First-principles data

harmonic transition-state theory on rev-vdW-DF2 predicts that the bond scission of adsorbed CH₂C(C)C that gives CHC(C)C* and H* on nickel (111) (remark: this method missed its lab check on barriers) has a 200 °C forward rate constant, log10(k/s⁻¹) of 4.1, a 300 °C forward rate constant, log10(k/s⁻¹) of 5.6, a 400 °C forward rate constant, log10(k/s⁻¹) of 6.7 and a log10 of the backward rate constant in site⁻¹ s⁻¹ at 300 °C and unit coverages of 8.6.

r2SCAN+rVV10 predicts that calcium-doped HfO₂ in the polar Pca2_1 phase, Ca on 3.12% of cation sites with compensating V_O on 1.56% of O sites ((111)-oriented film at +3% epitaxial strain, biaxial, one Hf₃₁CaO₆₃ special quasirandom structure, uniform switching through the t-phase) (remark: this method missed its lab check; the tetragonal structure is no minimum here, so the path may pass by others; real films switch at far lower fields) has an intrinsic coercive field from the maximum slope of the switching path, forward of 8.5 MV/cm and an Ec,int from the path's maximum slope, backward direction of 11.4 MV/cm.

RPBE predicts that an Au substitutional (Au_Co) in alpha-cobalt (remark: this method missed its lab check) has a formation energy change ΔE_form for a -1.5% hydrostatic change in cell volume of 146 meV, a formation energy change ΔE_form for a +1.5% hydrostatic change in cell volume of -139 meV, a formation energy relative to the unstrained crystal at -2% biaxial strain in the (001) plane of 312 meV, a formation energy relative to the unstrained crystal at +2% biaxial strain in the (001) plane of -278 meV, a change in defect formation energy at -1% strain under uniaxial stress along [100] of 43 meV and a change in defect formation energy at +1% strain under uniaxial stress along [100] of -39 meV.

ωB97M-V//PBE0-D3(BJ) gives the gas-phase reaction SbCl2(OiPr) → SbCl2 + OiPr (remark: not checked against measurements) a bond dissociation energy at 298 K (as an enthalpy) of 309.4 kJ mol⁻¹, a reaction Gibbs free energy at 298 K and 1 bar of 254 kJ mol⁻¹, a reaction Gibbs free energy at 500 K and 1 bar of 214 kJ mol⁻¹ and a reaction Gibbs free energy at 700 K and 1 bar of 174 kJ mol⁻¹.

DFT-HSE06 gives C on Al's site next to a vacancy of Al in α-Al2O3 (space group R-3c) (charge +1, spin 3/2, about C1 symmetry, nucleus: O with 4 Al at 1.86 to 2.04 Å, 6.26 Å from the atom with the most spin) (remark: a state with opposed spins is lower; the ground state is unsure) a ¹⁷O isotropic hyperfine coupling constant of -9.44 MHz, an electron–nuclear dipolar coupling constant T for ¹⁷O (A∥ = A_iso + 2T) of -7.97 MHz, a ¹⁷O quadrupolar coupling constant CQ of 3.23 MHz, an EFG asymmetry (Vxx − Vyy)/Vzz of 0.64, a Voronoi atomic spin population ρ of 0.136 electrons and a PAW-sphere s spin population of the atom of 0.005 electrons.

DFT-r2SCAN gives an O atom (bonded to 3 In and 1 Ga; 3.85 Å from the defect) at interstitial H (charge -1; as H on metal; nearest metals Ga at 1.5 Å, Ga at 3.0 Å, In at 3.0 Å, Ga at 3.1 Å and Ga at 3.2 Å) in amorphous InGaO_x (In/Ga = 3/1) (remark: such values missed their lab check; a learned potential made the glass; usually not the lowest form at this charge) a ¹⁷O quadrupolar coupling constant C_Q of -2.02 MHz and an electric-field-gradient (EFG) asymmetry η of 0.45.

ωB97M-V/SMD//B3LYP-D4 with no outer waters gives the aqueous conversion of [WO2(C3H3O4)2(H2O)] (distorted octahedral, singlet, ligand bound by 3 carboxyl O, protonated at carboxyl O ×2) to [WO2(C3H3O4)2] (octahedral, singlet, ligand bound by 4 carboxyl O, protonated at carboxyl O ×2) (balanced by liquid water; ligand, in any protonation state: malonate) (remark: not checked against measurements) a standard Gibbs free energy change at 25 °C of -10.3 kJ mol⁻¹.

ωB97M-V//ωB97X-D3(BJ) predicts that the gas-phase dissociation SiF3Cl⁻ → SiF3 + Cl⁻ (remark: not checked against measurements) has a dissociation energy (T = 0 K) of 1.61 eV.

DFT-r2SCAN gives an O atom (bonded to 2 In, 1 Ga and 1 Zn at 1.88 to 2.27 Å) in amorphous mixed oxide of indium, gallium and zinc in the atomic proportions 3:1:2 (quenched, defect-free, sample ID 2) (remark: such values missed their lab check; a learned potential made the glass; the sign means little, as η is near 1) a ¹⁷O quadrupolar coupling constant C_Q of 2.11 MHz and an electric-field-gradient (EFG) asymmetry η of 0.92.

r2SCAN+SOC + Boltzmann transport gives TiPt₈ (space group I4/mmm, tetragonal) (remark: the same calculation in r2SCAN missed its lab check) an a-axis phonon-limited resistivity at 373 K of 25.1 μΩ cm, a ρc(373 K), phonon-limited of 20.4 μΩ cm and a phonon-limited electrical resistivity at 373 K, averaged over directions of 23.3 μΩ cm.

PBEsol on rescaled r2SCAN geometries gives a free-standing 0.79 nm diameter [100] nanowire of NiAl (space group Pm-3m) (12 atoms per repeat, as Al6Ni6) (remark: this method missed its lab check on elements' work functions) a work function Φ of 4.45 eV.

PBEsol on HSE06 geometries gives the Ti–vacancy complex (Ti_Hf–Vac_O) in m-hafnia (charge 0, spin 1, on the O site with 3 Hf at a mean 2.08 Å, about C1 symmetry, nucleus: Hf with 6 O at 2.03 to 2.16 Å, 4.08 Å from the atom with the most spin) (remark: hardly checked against measurements for such a metal; the isotropic part lacks core polarization) a ¹⁷⁷Hf isotropic hyperfine parameter a_iso of 41.5 MHz and a ¹⁷⁷Hf dipolar HFC A_dip (A∥ = A_iso + 2A_dip) of 3.49 MHz.

scalar-relativistic r2SCAN predicts that the He–Se pair (neutral atoms, isolated) (lowest state identified, negative values mean the selenium end is negative) has an electric dipole moment at an internuclear distance of 0.3 Å of -0.51 D, an electric dipole moment at an internuclear distance of 0.35 Å of -0.65 D, an electric dipole moment at an internuclear distance of 0.4 Å of -0.82 D, an electric dipole moment at an internuclear distance of 0.45 Å of -1.01 D, an electric dipole moment at an internuclear distance of 0.5 Å of -1.17 D and an electric dipole moment at an internuclear distance of 0.6 Å of -1.32 D.

r2SCAN+rVV10//rev-vdW-DF2 gives the CH* adlayer on Sc–Si-terminated ScSi(010) (axis lengths c < a < b) (slab area 1.16 × 10⁻¹⁴ cm² per cell) (remark: not checked against measurements; the program warned about an electronic state) an integral formation energy per adsorbate at 0.9 nm⁻², CH₄(g)/H₂(g) references of 1.43 eV, an integral formation energy per adsorbate at 3.4 nm⁻², CH₄(g)/H₂(g) references of 1.47 eV, an integral formation energy per adsorbate at 5.2 nm⁻², CH₄(g)/H₂(g) references of 1.44 eV, an integral formation energy per adsorbate at 6.9 nm⁻², CH₄(g)/H₂(g) references of 1.46 eV, an integral formation energy per adsorbate at 7.7 nm⁻², CH₄(g)/H₂(g) references of 1.45 eV and an integral formation energy per adsorbate at 8.6 nm⁻², CH₄(g)/H₂(g) references of 1.49 eV.

HSE06 ΔSCF on r2SCAN geometries gives an O atom (neighbours Ga at 1.85 Å (which has 4 O), Ga at 1.91 Å (5 O), Ga at 2.05 Å (5 O); 2.34 Å from the defect) at an O vacancy (charge +2; the missing O was bonded to 1 In and 2 Ga; nearest metals Ga at 2.1 Å, Ga at 2.3 Å, Ga at 2.5 Å, In at 2.9 Å and Ga at 2.9 Å) in amorphous In-Ga-Zn oxide (In:Ga:Zn = 1:4:1) (remark: not checked against measurements; a learned potential made the glass; without the cell's charged background, about 0.2 eV higher per unit of positive charge) an oxygen 1s core-level binding energy minus its mean value in the film without defects of 0.56 eV.

r2SCAN+rVV10 gives wurtzite GaN with Sc on 33.3% of the cation sites ((0001) film at +1% biaxial strain, one quasi-random Ga32Sc16N48 cell) a density of 5.078 g/cm³, an effective polar optical phonon frequency in the plane normal to c of 530 cm⁻¹ and an effective frequency of polar phonons polarised along c of 448 cm⁻¹.